{"compound": "orthorhombic PdPtSi2", "space_group": "Pmc21", "system": "-3% biaxial strain parallel to (001), zero out-of-plane strain", "method": "SevenNet-0 (machine-learned potential)", "strain energy per atom [meV per atom]": 30.94, "mean biaxial stress (tension positive) [GPa]": -11.63}
{"compound": "rhombohedral ordered CoGe0.625Si0.375", "space_group": "R3", "system": "[0001], [1-100] shear strain component = +2.25%", "method": "SevenNet-0 (machine-learned potential)", "strain energy per atom [meV per atom]": 1.032, "shear stress [GPa]": 1.237}
{"compound": "monoclinic NbTaAl2O8", "space_group": "Cm", "system": "+1.2% (010) biaxial strain", "method": "SevenNet-l3i5 (machine-learned potential)", "strain energy per atom [meV per atom]": 3.585, "mean biaxial stress (tension positive) [GPa]": 3.845}
{"compound": "monoclinic GeCSi6", "space_group": "Pm", "system": "-3% (001) biaxial strain", "method": "SevenNet-l3i5 (machine-learned potential)", "strain energy per atom [meV per atom]": 12.85, "mean biaxial stress (tension positive) [GPa]": -3.743}
{"compound": "Pb3Zn2SeTe4", "space_group": "C2/m", "system": "-0.8% uniaxial strain along [100]", "method": "PET-MAD-S 1.6 (machine-learned potential)", "strain energy per atom [meV per atom]": 0.109, "applied uniaxial stress (σ > 0 for tension) [GPa]": -0.134}
{"compound": "GaInSSe", "system": "two-dimensional crystal, in-plane εxx = εyy = -1.5%", "method": "SevenNet-0 (machine-learned potential)", "strain energy per atom [meV per atom]": 3.348, "average in-plane stress σ2D (+ tensile, − compressive) [N/m]": -1.161}
{"compound": "monoclinic In2Ga2AsSb3", "space_group": "Pm", "system": "-1% (100) biaxial strain", "method": "r2SCAN meta-GGA", "strain energy per atom [meV per atom]": 2.228, "mean biaxial stress (tension positive) [GPa]": -1.159}
{"compound": "monoclinic Al3Ga3As5Sb", "space_group": "Cm", "system": "+2% (001) biaxial strain", "method": "GFN1-xTB (tight binding)", "strain energy per atom [meV per atom]": 6.544, "mean biaxial stress (tension positive) [GPa]": 2.168}
{"compound": "orthorhombic NiCoSi2", "space_group": "Pmn21", "system": "[001], [010] shear strain component = +2.25%", "method": "SevenNet-l3i5 (machine-learned potential)", "remark": "doubtful: it relaxed to a cell whose proportions differ from the given one's by over 8%", "strain energy per atom [meV per atom]": 1.172, "shear stress [GPa]": 1.440}
{"compound": "tetragonal Al6TaTi", "space_group": "P4/mmm", "system": "-0.5% (001) biaxial strain", "method": "EAM (force field)", "strain energy per atom [meV per atom]": 0.147, "mean biaxial stress (tension positive) [GPa]": -0.286}
{"compound": "trigonal Al2YSi2", "space_group": "P-3m1", "system": "+1.2% strain applied along the [1-100] axis", "method": "PET-OMat-S (machine-learned potential)", "strain energy per atom [meV per atom]": 0.857, "applied uniaxial stress (σ > 0 for tension) [GPa]": 1.109}
{"compound": "orthorhombic GaAlIn2AsSb3", "space_group": "Amm2", "system": "[001], [010] shear strain component = +1.8%", "method": "DFT-LDA", "strain energy per atom [meV per atom]": 1.032, "shear stress [GPa]": 0.616}
{"compound": "Zn3P2", "space_group": "Ia-3", "system": "+1% biaxial strain in the (001) plane", "method": "GGA-PBE", "strain energy per atom [meV per atom]": 1.047, "mean biaxial stress (tension positive) [GPa]": 1.005}
{"compound": "tetragonal NiFeMn2", "space_group": "P4/mmm", "system": "-0.75% strain applied along the [110] axis", "method": "MACE-MPA-0 (machine-learned potential)", "strain energy per atom [meV per atom]": 0.221, "applied uniaxial stress (σ > 0 for tension) [GPa]": -0.769}
{"compound": "hexagonal ZrHf5N6", "space_group": "P-6m2", "system": "-3.6% biaxial strain parallel to (11-20), zero out-of-plane strain", "method": "GGA-PBE", "remark": "doubtful", "strain energy per atom [meV per atom]": 69.01}
{"compound": "Rb4Si2GeCS2", "space_group": "Cm", "system": "+2.4% uniaxial strain along [100]", "method": "GGA-PBE", "strain energy per atom [meV per atom]": 1.283, "applied uniaxial stress (σ > 0 for tension) [GPa]": 0.600}
{"compound": "orthorhombic sodium peroxide", "space_group": "Immm", "system": "-3.6% (010) biaxial strain", "method": "PET-MAD-S 1.6+D3(BJ) (machine-learned potential)", "strain energy per atom [meV per atom]": 12.16, "mean biaxial stress (tension positive) [GPa]": -4.528}
{"compound": "VPtTe4", "space_group": "P2/m", "system": "-3% biaxial strain in the (001) plane, other dimensions held", "method": "PBE+D3(BJ)", "remark": "doubtful", "strain energy per atom [meV per atom]": 18.91}
{"compound": "tetragonal CoFeMn2", "space_group": "P4/mmm", "system": "-2% strain applied along the [001] axis", "method": "SCAN", "remark": "doubtful: it includes the strain energy of another functional's geometry", "strain energy per atom [meV per atom]": 5.371}
{"compound": "α-aluminium phosphate", "system": "[0001], [11-20] shear strain component = +4.5%", "method": "CHGNet 0.3.0 (machine-learned potential)", "strain energy per atom [meV per atom]": 2.705, "shear stress [GPa]": 1.366}
{"compound": "orthorhombic TiWO4", "space_group": "Cmmm", "system": "+2.25% strain applied along the [001] axis", "method": "PBE+U", "remark": "doubtful: it includes the strain energy of another functional's geometry", "strain energy per atom [meV per atom]": -9.297}
{"compound": "hexagonal lanthana", "space_group": "P-3m1", "system": "-3% (0001) biaxial strain", "method": "GGA-PBEsol", "strain energy per atom [meV per atom]": 23.38, "mean biaxial stress (tension positive) [GPa]": -7.954}
{"compound": "orthorhombic disilicon dinitride oxide", "space_group": "Cmc21", "system": "-1.2% (010) biaxial strain", "method": "GGA-PBEsol", "strain energy per atom [meV per atom]": 3.677, "mean biaxial stress (tension positive) [GPa]": -3.868}
{"compound": "KMgH3", "space_group": "Pm-3m", "system": "+0.75% biaxial strain in the (001) plane", "method": "PBE+D3", "strain energy per atom [meV per atom]": 0.339, "mean biaxial stress (tension positive) [GPa]": 0.553}
{"compound": "RhCoAl2", "space_group": "P4/mmm", "system": "+1.5% uniaxial strain along [100]", "method": "MACE-MPA-0 (machine-learned potential)", "strain energy per atom [meV per atom]": 2.498, "applied uniaxial stress (σ > 0 for tension) [GPa]": 4.196}
{"compound": "monoclinic Zn3Cd2MgO6", "space_group": "Cm", "system": "+3.6% biaxial strain parallel to (100), zero out-of-plane strain", "method": "MACE-MPA-0+D3(BJ) (machine-learned potential)", "strain energy per atom [meV per atom]": 24.55, "mean biaxial stress (tension positive) [GPa]": 7.612}
{"compound": "hexagonal ReTiGe", "space_group": "P-62m", "system": "+1% strain applied along the [11-20] axis", "method": "r2SCAN meta-GGA", "strain energy per atom [meV per atom]": 1.244, "applied uniaxial stress (σ > 0 for tension) [GPa]": 2.724}
{"compound": "tetragonal strontium magnesium tungstate", "system": "-2% (001) biaxial strain", "method": "GGA-PBE", "strain energy per atom [meV per atom]": 7.735, "mean biaxial stress (tension positive) [GPa]": -4.762}
{"compound": "Heusler AlFe2V", "system": "-1% (110) biaxial strain", "method": "WC", "strain energy per atom [meV per atom]": 4.535, "mean biaxial stress (tension positive) [GPa]": -5.657}
{"compound": "hexagonal AuNaTe", "space_group": "P63/mmc", "system": "-1% strain applied along the [0001] axis", "method": "MACE-MPA-0 (machine-learned potential)", "strain energy per atom [meV per atom]": 0.207, "applied uniaxial stress (σ > 0 for tension) [GPa]": -0.237}
{"compound": "trigonal CrMo7N8", "space_group": "P3m1", "system": "+3.6% (0001) biaxial strain", "method": "SevenNet-l3i5 (machine-learned potential)", "strain energy per atom [meV per atom]": 32.15, "mean biaxial stress (tension positive) [GPa]": 13.64}
{"compound": "Sb2SSeTe", "system": "two-dimensional crystal, in-plane εxx = εyy = +1.5%", "method": "MACE-MPA-0 (machine-learned potential)", "strain energy per atom [meV per atom]": 2.707, "average in-plane stress σ2D (+ tensile, − compressive) [N/m]": 0.946}